DFT results

Calculations on hexagonal Sc2CrCo3 (space group P63/mmc, #194) with rev-vdW-DF2 yield an enthalpy of formation of -0.30 eV atom⁻¹.

Calculations on Cu3BO6 (space group Pnma) with r2SCAN meta-GGA yield a bulk modulus B0 of 194 GPa.

Calculations on orthorhombic FrPtTlSb2 (010) (space group Cmcm, #63) with r2SCAN meta-GGA yield a specific surface energy of 0.14 J/m^2.

Calculations on CoGeNS2 (space group Pca21) with r2SCAN+rVV10 yield a theoretical density of 4.14 g/cm3, a decomposition energy ΔEd (compound minus competing phases) of 131 meV atom⁻¹ and a crystal binding energy relative to isolated atoms of 4.28 eV atom⁻¹.

With GGA-PBEsol, we obtain for orthorhombic RuRhAs2 (space group Pmn21, #31) an atomic volume of 15.1 Å3/atom.

With r2SCAN meta-GGA, we obtain for triclinic Au2Ga2SiO4 (space group P1, #1) an enthalpy of formation of -1.74 eV atom⁻¹.

Calculations on hexagonal Zr3Mn3GaSn4 (space group P63/mmc, #194) with r2SCAN meta-GGA (remark: the magnetic order is undecided) yield a largest site-resolved magnetic moment of 3.74 Bohr magnetons, a saturation magnetic polarisation Js of 0.56 T, a magnitude of the spin polarization at the Fermi level of 19 % and an E(lowest non-FM order) − E(FM) of 4 meV per magnetic atom.

Calculations on tetragonal Ni2Rh2Zn (space group I4/mmm, #139) with r2SCAN meta-GGA yield a theoretical density of 10.31 g/cm3, a decomposition energy ΔEd (compound minus competing phases) of 98 meV atom⁻¹, a crystal binding energy relative to isolated atoms of 4.41 eV atom⁻¹ and a DOS at EF of 1.29 per eV per atom.

With r2SCAN meta-GGA, we obtain for monoclinic AuGe2BO6 (space group C2, #5) a theoretical density of 5.79 g/cm3, a decomposition energy ΔEd (compound minus competing phases) of 195 meV atom⁻¹ and a crystal binding energy relative to isolated atoms of 4.99 eV atom⁻¹.

Calculations on triclinic CuHg3AlO5 (space group P1, #1) with r2SCAN+rVV10 yield a theoretical density of 8.88 g/cm3, a decomposition energy ΔEd (compound minus competing phases) of 29 meV atom⁻¹ and a crystal binding energy relative to isolated atoms of 3.63 eV atom⁻¹.

Calculations on monoclinic Cd3Be2O5 (space group P21/c, #14) with r2SCAN meta-GGA yield a theoretical density of 6.76 g/cm3, a decomposition energy ΔEd (compound minus competing phases) of 33 meV atom⁻¹ and a crystal binding energy relative to isolated atoms of 4.41 eV atom⁻¹.

With r2SCAN+rVV10, we obtain for hexagonal Zn2In2Se5 (space group P63/mmc, #194) a theoretical density of 5.28 g/cm3, a decomposition energy ΔEd (compound minus competing phases) of 108 meV atom⁻¹ and a crystal binding energy relative to isolated atoms of 3.11 eV atom⁻¹.

Calculations on tetragonal Fe2ZnGa (space group P4/mmm, #123) with r2SCAN meta-GGA yield a net magnetization of 0.00 μB/atom.

Calculations on tetragonal InOsO4 (space group P-421m, #113) with r2SCAN meta-GGA yield a bulk modulus B0 of 220 GPa.

With r2SCAN+U, we obtain for ZnSn2VO6 (space group R3) a calculated band gap Eg of 0.00 eV.

Calculations on orthorhombic SnO2(N2O4) (space group Pca21, #29) with r2SCAN+rVV10 yield an enthalpy of formation of -0.73 eV atom⁻¹.

With r2SCAN+rVV10, we obtain for monoclinic Ru2IrO7 (space group C2/c, #15) an atomic volume of 10.5 Å3/atom.

With r2SCAN meta-GGA, we obtain for cubic Ni3AlH (221) (space group Pm-3m, #221) (non-spin-polarized) a specific surface energy of 2.25 J/m^2.

With HSE06 hybrid DFT, we obtain for monoclinic KFeSe2 (space group C2/c, #15) a calculated band gap Eg of 1.85 eV.

With r2SCANh, we obtain for NaFe4In2SbO12 (space group Pmma) a calculated band gap Eg of 2.38 eV.

Calculations on ZrNb2Fe4Ni (space group R3m) (double counting: fixed, bands: pbesol, kelvin: 600) with PBEsol+DMFT at 600 K with a fixed double counting yield a magnetic-ion PDOS normalized to the total DOS at the poorer DMFT gap edge (0 when the gap is absent or determined by a wide band) of 0.00 %.

With r2SCAN meta-GGA, we obtain for PON (space group C2) a theoretical density of 3.51 g/cm3, a decomposition energy ΔEd (compound minus competing phases) of 176 meV atom⁻¹ and a crystal binding energy relative to isolated atoms of 4.78 eV atom⁻¹.

Calculations on orthorhombic Ga2GeO5 (space group Pnma, #62) with r2SCAN meta-GGA yield an atomic volume of 11.9 Å3/atom.

With r2SCAN+DMFT at 600 K with a fixed double counting, we obtain for orthorhombic CuNiGaS3 (space group C2221, #20) (double counting: fixed, bands: r2scan, kelvin: 600) a magnetic-ion PDOS normalized to the total DOS at the poorer DMFT gap edge (0 when the gap is absent or determined by a wide band) of 0.00 %.